When S₅Sm₂Sn (#55) is calculated with DFT (r2SCAN), the shear modulus μ is 44.6 GPa, the Young's modulus (Y) is 113 GPa, the Poisson's ratio σ is 0.27, the calculated density is 5.57 g/cc, the bulk modulus of elasticity is 80.6 GPa and the elastic anisotropy (universal index) is 0.20.

We ran DFT (r2SCAN) on CrS₆V₃ (#2) and found that its shear modulus μ is 56.1 GPa, its Young's modulus (Y) is 132 GPa, its Poisson's ratio σ is 0.18, its calculated density is 3.88 g/cc, its bulk modulus of elasticity is 68.9 GPa and its elastic anisotropy (universal index) is 0.18.